Calculated properties

Crystal & System & Theory & Remark & Result \\
\hline
Ru(0001) with a quarter monolayer of atomic oxygen adsorbed at hcp hollows in a (2×2) arrangement & surface Ru atom (bonded to 9 Ru, and to Xe of the adsorbate; 1.2 Å below the adsorbate-free surface's top heavy atom) beside reacted XeF2 (split into Xe (on Ru) and 2 × F (on Ru)), surface concentration Γ = 0.99 nm⁻² & RPBE ΔSCF on r2SCAN+rVV10 geometries & its lab check passed, but had no case like this; other products may be lower & binding energy of the Ru 3d5/2 photoemission line (zero at the Fermi level, calibrated using one measured line) 279.59 eV; XPS chemical shift of Ru 3d5/2 from the substrate component -0.41 eV \\
bare RuAl(110) surface & surface Ru atom (bonded to H, 6 Al and 4 Ru, and to C and Pt of the adsorbate; 0.2 Å above the adsorbate-free surface's top heavy atom) beside reacted Pt(MeCp)Me3 (split into C8H12Pt (on Al and Ru), CH3 (on Al and Ru) and H (on Ru)), surface concentration Γ = 1.00 nm⁻² & r2SCAN ΔSCF on r2SCAN+rVV10 geometries & its lab check passed, but had no case like this; its calibration, in a metal, may not carry over; other products may be lower & binding energy of the Ru 3d5/2 photoemission line (zero at the Fermi level, calibrated using one measured line) 279.27 eV \\